We ran harmonic transition-state theory on rev-vdW-DF2 on the reaction Al(C2H5)3I* + Cu* → Al(C2H5)2I* + Cu(C2H5)* on Al/Cu-terminated θ-CuAl2(101) (remark: this method missed its lab check on barriers; a bond is so stretched that an adsorbate may be little more than its pieces; a lower path, on which other bonds change too, may exist; only an estimate, as no saddle converged) and found that its lg(k_rev/s⁻¹) at 300 °C, site-normalised, unit coverages is 2.1.
When *SiH3CH3 decomposition to *CH3 + *SiH3 over the Ni/Si-terminated (010) facet of NiSi (lattice constants b < a < c) is calculated with harmonic transition-state theory on rev-vdW-DF2 (remark: this method missed its lab check on barriers; a pose with a barely broken bond is lower), the lg(k_rev/s⁻¹) at 300 °C, site-normalised, unit coverages is 0.5.
We ran harmonic transition-state theory on rev-vdW-DF2 on Si2H6* → SiH3SiH2* + H* on a CoSi(100) slab (Co/Si-terminated) with a preadsorbed Cp coverage of 1.9 nm⁻² (1.56 nm² of surface per periodic cell) (remark: this method missed its lab check on clean surfaces' barriers) and found that its lg(k_rev/s⁻¹) at 300 °C, site-normalised, unit coverages is 7.4 and its log10 of the unblocked reaction probability per gas-surface encounter at 300 °C (no blocking by the layer) is 0.0.
We ran harmonic transition-state theory on RPBE//rev-vdW-DF2 on the conversion of adsorbed [CH3][N]1[Si]2[N]([CH3])[C]12[CH3] into adsorbed cyclo[C(CH3)N(CH3)SiN(CH3)] on Ru(10-11) (remark: further bonds break past the saddle) and found that its base-10 logarithm of the reverse reaction rate constant in s⁻¹ at 300 °C is 11.8.
We ran harmonic transition-state theory on r²SCAN+rVV10//rev-vdW-DF2 on the dissociation of adsorbed CH3OH to adsorbed CH3 and OH on the Rh(211) surface with CO preadsorbed at a coverage of 9.4 nm⁻² (1.07 nm² of surface per periodic cell) (remark: the same calculation in rev-vdW-DF2 missed its lab check on clean surfaces' barriers; the layer rearranges into a higher form than its reference, and a lower one may exist; the slab's lower magnetic state isn't used) and found that its lg(k_rev/s⁻¹) at 300 °C, site-normalised, unit coverages is -2.4.
We ran harmonic transition-state theory on RPBE//rev-vdW-DF2 on Mo(cyclo-C(CHCH3)CHCHCHCH)* → Mo* + cyclo-C(CHCH3)CHCHCHCH* on Mo(110) and found that its lg(k_rev/s⁻¹) at 300 °C, site-normalised, unit coverages is 10.0.
When the reaction Si2H6* → SiH3SiH2* + H* on Si-terminated CoSi2(111) precovered with 2.7 Me-amd per nm² (1.49 nm² cell, Me-amd: N,N'-dimethylacetamidinate) is calculated with harmonic transition-state theory on r²SCAN+rVV10//rev-vdW-DF2 (remark: the same calculation in rev-vdW-DF2 missed its lab check on clean surfaces' barriers; the layer rearranges into a lower form than its reference; the layer rearranges into a higher form than its reference, and a lower one may exist; the layer has a lower arrangement that the search missed), the lg(k_rev/s⁻¹) at 300 °C, site-normalised, unit coverages is 2.2.